parallel bilayer of CdI2-type ZnBr2 on SnS2, strained to a common lattice, AbC BcA stacked, stacking notation starts at the bottom, capitals mark anions, common in-plane lattice imposed on the layers / rev-vdW-DF2 with spin-orbit coupling (remark: not checked against measurements) / VBM with respect to the top-side vacuum level (at 0.28 of the way from Γ to M): -6.887 eV / proportion of the valence-band-edge state localised in layer 1 from the bottom: 93 % / proportion of the valence-band-edge state localised in layer 2 from the bottom: 7 % / vacuum-aligned CBM at M (top-side vacuum reference): -5.419 eV / proportion of the conduction-band-edge state localised in layer 1 from the bottom: 98 % / proportion of the conduction-band-edge state localised in layer 2 from the bottom: 2 %
Ti2AlN (space group P63/mmc), cleavage on the (10-10) plane, MAX-phase structure / r2SCAN (remark: this method missed its lab check; leaves out plastic flow and lattice trapping) / mode I Griffith fracture toughness: 1.10 MPa m^0.5
ferroelectric orthorhombic (Pca2_1) ZrO2(001) sandwiched between short-circuited Si-terminated WSi2(001) electrodes, 8 cation planes thick, tetragonal WSi2 strained to fit the film, abrupt single-domain model, polarization counted from cubic fluorite, polarized from bottom to top, with one O moved from the film's outermost layer into the electrode at the bottom interface, one per 53 Å², neutral cell / r2SCAN+rVV10 (remark: not checked against measurements) / net electrons gained by the bottom electrode's host atoms from the defect (QTAIM): -0.36 / Bader electron transfer from the defect to the top electrode atoms: 0.05 / Q_Bader (moved O): -1.59 e / depth of the relocated O measured from the electrode's first metal plane into the electrode: 2.17 Å
Rh(100) with adsorbed AlCl / rev-vdW-DF2 / shortest adsorbate-to-substrate Al–Rh bond distance: 2.54 Å / r(Al–Cl) within the adsorbate: 2.11 Å
fluorinated m-HfO2(-111) (18.3 F/nm²), one impact of a neutral 25 eV He atom, at normal incidence onto a 0 K slab, aimed 0.1 Å from the highest Hf, flight line 0.54 Å from F (1.8 Å above the top) and 0.10 Å from Hf (at the top), depth below the top host atom, heights above it negative / r2SCAN molecular dynamics (remark: one trajectory, not a mean) / potential energy change at 11.7 fs: 0.83 eV / potential energy change at 13.9 fs: 1.09 eV / potential energy change at 22.7 fs: 3.08 eV / potential energy change at 31.9 fs: 5.81 eV / potential energy change at 38.7 fs: 3.24 eV / potential energy change at 47.6 fs: 3.61 eV
C (space group Fd-3m), B_C-S_C associate, charge 0, spin 1/2, about Cs symmetry, nucleus: C with 3 C at 1.52 to 1.54 Å and 1 B at 1.55 Å, 2.53 Å from the atom with the most spin / DD-PBE0 on HSE06 geometries / ¹³C Fermi contact term a: 20.9 MHz / ¹³C anisotropic hyperfine parameter b (A∥ = a + 2b): 1.46 MHz / spin-up minus spin-down electron count in the atom's Voronoi cell: 0.024 electrons
amorphous Si2N2O slab with 1.7 NH2/nm², 3.4 OH/nm² and 3.4 NH/nm² on its surface, C atom (bonded to 3 H and Ga; one of 3 alike) of intact adsorbed GaMe3, 0.85 nm⁻² coverage / r2SCAN+rVV10 (remark: one small patch, and a learned potential made the glass; the surface is metastable, as it has a lower form) / shortest C-H bond distance: 1.09 Å / largest bond length d(C–H): 1.10 Å / r(C-Ga): 1.98 Å / Δz above the uppermost heavy atom of the adsorbate-free surface: 0.8 Å
second transition state in the aqueous oxidation of the Si-P bond of Si(OH)3-PH2 (a cluster model of phosphorus-doped silicon) by HO2⁻, 3 further explicit waters, etchant at 1 mol/L, multistep oxidation; at this point: Si-P breaks / B3LYP-D4/C-PCM / internuclear distance of the scissile Si–P bond to the leaving group: 3.000 Å / magnitude of the imaginary frequency ν‡: 142 1/cm
adsorbed Al(CH3)2I on the Al/Cu-terminated (001) facet of the η2 phase of CuAl (lattice parameters a > c > b) / RPBE//rev-vdW-DF2 (remark: the same calculation in rev-vdW-DF2 missed its lab check on binding energies) / harmonic Gibbs free energy of adsorption at 10 Pa and 200 °C: 0.65 eV / harmonic Gibbs free energy of adsorption at 10 Pa and 300 °C: 0.94 eV / harmonic Gibbs free energy of adsorption at 10 Pa and 400 °C: 1.22 eV
CH3C(CH2)CH3(a) → CH3C(CH)CH3(a) + H(a) on RuAl(110)-Al/Ru / harmonic transition-state theory on r2SCAN+rVV10//rev-vdW-DF2 (remark: the same calculation in rev-vdW-DF2 missed its lab check on barriers; the slab's lower magnetic state isn't used) / 200 °C forward rate constant, log10(k/s⁻¹): 10.9 / 300 °C forward rate constant, log10(k/s⁻¹): 11.3 / 400 °C forward rate constant, log10(k/s⁻¹): 11.5 / log10 of the backward rate constant in site⁻¹ s⁻¹ at 300 °C and unit coverages: 8.3 / reactive sticking coefficient at 300 °C (log10): 0.0
Al3Ni2 (space group P-3m1), Hf solute, Δμi ≤ 0 and vacancy E_f ≥ 0 as the only bounds on the rich limits, no limits from other compounds / RPBE on r2SCAN geometries (remark: the same calculation in r2SCAN missed its lab check; this route is in doubt) / activation energy for Al-vacancy-mediated diffusion at equilibrium under Ni-rich conditions, referenced to the most stable site: 2.28 eV / Al-rich equilibrium activation enthalpy of diffusion via V_Al, with its most stable site as the zero of energy: 3.27 eV
amorphous In-Ga-Zn-O (In:Ga:Zn = 2:1:2), O atom (bonded to 1 In and 3 Zn; to 2 In and 1 Zn without the defect; 2.48 Å from the defect) at an O vacancy with one H 3.5 Å away (charge -1; as H on metal; the missing O was bonded to 2 In and 1 Zn; the metals nearest to the vacant site are In at 1.6 Å, Zn at 1.7 Å, Zn at 1.8 Å, In at 3.6 Å and Zn at 4.0 Å) / HSE06 on r2SCAN geometries (remark: such values missed their lab check; a learned potential made the glass; metals trap two of the electrons, and in HSE06 such forms are almost never as stable as charge +1) / ¹⁷O NMR quadrupolar coupling parameter C_Q: 4.09 MHz
MoN (space group Pnma), vacancy-mediated migration of rhenium, replacing molybdenum, paired with a molybdenum vacancy, with b < c < a / PBEsol on r2SCAN geometries (remark: not checked against measurements; the perfect host can distort, which makes this less sure; activation energies built on it missed their lab check) / energy barrier for migration parallel to [100]: 3.16 eV / upper bound on the migration barrier for three-dimensional diffusion: 3.40 eV / highest saddle-point energy for solute jumps, relative to the most stable solute–vacancy pair: 2.51 eV
w-AlN, Ti_Al-Zr_Al associate, charge 0, spin 1, about Cs symmetry, nucleus: Ti with 4 N at 1.99 to 2.10 Å, part of the defect and with the most spin / r2SCAN on HSE06 geometries (remark: not checked against measurements; the ground state is unsure) / ⁴⁷Ti quadrupolar coupling constant: 20.6 MHz
Ca-doped tetragonal (P42/nmc) ZrO2 with Ca on 6.25% of cation sites and compensating vacancies on 3.12% of O sites, +2% biaxial strain relative to the polar phase's (001) plane, lowest-energy orientation for this phase, one Zr30Ca2O62 SQS cell / HSE06 on r2SCAN+rVV10 geometries (remark: the same calculation in r2SCAN+rVV10 missed its lab check; the polar phase is strongly distorted; the tetragonal cell is distorted, and is tetragonal only on average) / total energy difference with respect to the Pca2_1 ferroelectric film: 13.1 meV per formula unit
shorted FeCAP made of (111)-oriented Pca21 Hf0.5Zr0.5O2 and Ru(0001) electrodes, 6 cation planes thick, ordered alloy, hcp Ru strained to fit the film, abrupt single-domain model, polarization counted from cubic fluorite, with Nb in place of the metal of the electrode's first plane at its top interface, at the top electrode / PBEsol with a finer k-mesh on r2SCAN+rVV10 geometries (remark: the same calculation in r2SCAN+rVV10 missed its lab check; includes any change in the interface's bonding) / change in electron Schottky barrier height on polarization reversal (P away from minus toward the electrode): -0.22 eV
amorphous Zr2Al2O7 network, reaction Al-O + H2 → Al-H + H-O of one molecule with one Al-O bond, attack on Al in one AlO5 unit, breaking a representative 2.08 Å bond to O with 2 Al and 2 Zr neighbors at 91°, 94° and 109° to that bond / transition-state theory on r2SCAN+rVV10 (remark: not checked against measurements; a learned potential made the glass; other bonds change too; a higher saddle may lie on the way; no tunnelling or back reaction) / log10(A/s⁻¹) at 25 °C (ZPE term included in A): 12.9 / log10(A/s⁻¹) at 400 °C (ZPE term included in A): 12.8 / log10(A/s⁻¹) at 900 °C (ZPE term included in A): 12.6
amorphous oxide of In and Ga in the atomic ratio 1:1, O atom (bonded to 2 In and 1 Ga; 3.08 Å from the defect) at an O vacancy holding two H (charge 0; as two H on metals; the missing O was bonded to 2 In and 2 Ga; nearest metals Ga at 2.2 Å, Ga at 2.2 Å, In at 2.3 Å, In at 2.8 Å and In at 3.4 Å) / r2SCAN (remark: such values missed their lab check; a learned potential made the glass) / ¹⁷O NMR quadrupolar coupling parameter C_Q: 5.87 MHz / quadrupole asymmetry parameter η: 0.23
hexafluoroacetylacetone (enol) adsorbed on fluorinated anatase TiO2(101), with 5.2 terminal F and 5.2 bridging F per nm², molecularly adsorbed at 0.86 per nm² / RPBE-D3//r2SCAN+rVV10 (remark: not checked against measurements) / Ead (negative values indicate attraction to the surface): -0.38 eV
InAlP2 (space group P-4m2), Cr on Al's site / r2SCAN with HSE06 band edges (remark: less sure for a partly filled d or f shell; a charge may not be stable; this method missed its lab check) / charge-state transition level (2−/1−) referenced to the VBM: 2.18 eV / charge-state transition level (2−/1−) under the CBM: 0.09 eV
c-Si, Ga_Si-Mn_i associate, charge +1, spin 5/2, about C3v symmetry, nucleus: Si with 4 Si at 2.34 to 2.36 Å, 4.86 Å from the atom with the most spin, mean of 3 alike / HSE06 (remark: the isotropic part lacks core polarization) / ²⁹Si A-tensor principal component of least magnitude: -3.15 MHz / middle principal silicon-29 HFC value by magnitude: -3.16 MHz / ²⁹Si A-tensor eigenvalue of greatest magnitude: -5.41 MHz
intermediate in the gas-phase ligand metathesis TiH3I + BH3 → TiH4 + BH2I, on the singlet surface, new bonds made with the old ones still present / ωB97X-D3(BJ) / Ti–I separation for the bond that undergoes scission in the reaction: 2.74 Å / titanium-iodine bond order from Mayer analysis for the bond that the reaction breaks: 0.60 / B–H separation for the bond that undergoes scission in the reaction: 1.25 Å / boron-hydrogen bond order from Mayer analysis for the bond that the reaction breaks: 0.73 / d(Ti–H) for the bond formed by the reaction: 1.98 Å / titanium-hydrogen bond order from Mayer analysis for the bond that the reaction forms: 0.25
CN4Si2 (space group Aea2), Ba_Si defect / DD-RSH-CAM / charge-state transition level (1−/0) referenced to the VBM: 2.13 eV / charge-state transition level (1−/0) under the CBM: 5.33 eV / charge-state transition level (2−/1−) referenced to the VBM: 3.06 eV / charge-state transition level (2−/1−) under the CBM: 4.40 eV
amorphous form of Ga2O3, O atom (bonded to 3 Ga; 3.78 Å from the defect) at interstitial H (charge +1; as a hydroxyl; nearest metals Ga at 2.5 Å, Ga at 2.5 Å, Ga at 2.8 Å, Ga at 2.9 Å and Ga at 3.2 Å) / LAK on r2SCAN geometries (remark: such values missed their lab check; a learned potential made the glass; includes a lasting rearrangement of the glass) / ¹⁷O NMR quadrupolar coupling parameter C_Q: 5.71 MHz
interstitial-type O defect near the boundary of non-crystalline Al2O3 on non-crystalline InGaZnO4, 1.5 Å into the amorphous InGaZnO4 from interface 2, bonded to 1 In + 2 O at charge +2, bonded to 1 Al + 1 Ga + 1 In + 1 Zn at charge -2 / HSE06 (remark: one site in one model) / net spin polarization N↑ − N↓ in charge state 0: 0.00 μ_B / nearest-neighbour distance of the O atom (O–O), q = 0: 1.456 Å / intrinsic atomic orbital (IAO) partial charge of O in charge state 0: -0.56 e
GaN (space group P63mc), In substituting for Ga at an a-type threading edge dislocation (TED), Burgers vector 1/3⟨11-20⟩, line along [0001], glide plane (1-100), core structure: 8 ring, one defect per 10.4 Å of line / r2SCAN (remark: this method missed its lab check in Si; the clean core has a lower form, which was corrected for) / Eb to the dislocation (Eb > 0 attractive), EF − E_VBM = 0.5 eV: 1.37 eV / Eb to the dislocation (Eb > 0 attractive), EF − E_VBM = 2.03 eV: 1.37 eV
hydroxylated hexagonal La2O3(0001) (10.0 OH/nm²), O atom (in C8H20N2OTa; bonded to H and Ta; accepting an H bond from O) of the adsorbed product of the step O-Ta(NtBu)(NEt2)2* + H2O → O-Ta(NtBu)(NEt2)(OH)* + HNEt2 (earlier: Ta(NtBu)(NEt2)3 binds at O-H and loses NEt2 as HNEt2), 0.83 nm⁻² coverage / r2SCAN ΔSCF on r2SCAN+rVV10 geometries (remark: not checked against measurements; one of several forms of this termination; the surface is metastable, as it has a lower form; the product may have lower forms) / initial-state O 1s chemical shift referenced to O bonded to 2 H atoms in the free H2O molecule: -1.34 eV
AlGa3P4 (space group P-43m), K_Ga defect, ordered alloy / DD-RSH-CAM (remark: a further charge may be stable) / highest stable charge state: 1 e / lowest stable charge state q: -2 e
amorphous oxide of In and Zn in the atomic ratio 5:1, H atom (neighbours In at 1.74 Å (which has 5 O), In at 1.83 Å (5 O); nearest O at 2.52 and 2.60 Å) at interstitial H (charge -1; as H on metal; nearest metals In at 1.7 Å, In at 1.8 Å, In at 2.7 Å, Zn at 3.4 Å and Zn at 3.6 Å) / LAK on r2SCAN geometries (remark: such values missed their lab check, which had only other elements; a learned potential made the glass; usually not the lowest form at this charge) / quadrupolar coupling C_Q(²H): 0.102 MHz / quadrupole asymmetry parameter η: 0.17
first transition state in the aqueous acid hydrolysis of the Ge-O bond of Ge(OGeH3)2(OH)-OGeH3 (a cluster model of GeO2) with H3O⁺, 3 further explicit waters, etchant at 1 mol/L, associative path; at this point: Ge-O forms and H transfer / B3LYP-D4/C-PCM / internuclear distance of the scissile Ge–O bond to the leaving group: 1.855 Å / magnitude of the imaginary frequency ν‡: 329 1/cm / forming Ge–O bond distance: 2.363 Å / entering group–reaction centre–leaving group angle: 178 degrees
amorphous oxide of In and Zn in the atomic ratio 2:1, In atom (neighbours O at 2.12, 2.13, 2.13 and 2.16 Å; H at 1.78 Å; nearest metal Zn at 3.03 Å; 1.78 Å from the defect) at an O vacancy holding one H (charge -1; as H on metal; the missing O was bonded to 3 In; nearest metals In at 1.9 Å, In at 2.0 Å, In at 2.7 Å, Zn at 3.0 Å and Zn at 3.1 Å) / r2SCAN ΔSCF (remark: not checked against measurements; a learned potential made the glass; it may ionize in a larger cell; metals trap two of the electrons, and in HSE06 such forms are almost never as stable as charge +1; without the cell's charged background, about 0.2 eV higher per unit of positive charge) / ΔEB(In 3d) with respect to the pristine-film In average: 0.17 eV
the reaction Ir(CH2CHCH2)3* → Ir(CH2CHCH2)2(CH2CCH2)* + H* on Ir(211) precovered with 7.7 O per nm², 1.82 nm² cell / r2SCAN+rVV10//rev-vdW-DF2 (remark: the same calculation in rev-vdW-DF2 missed its lab check on clean surfaces' barriers) / activation barrier relative to the adsorbed reactant: 0.46 eV / apparent activation barrier, referenced to the gas-phase reactant: -2.17 eV